SmNaP$_2$S$_6$ (No. 14), structure from r2SCAN relaxation by LC-ωPBE (remark: 4f levels left out) => computed E$_g$ 8.86 eV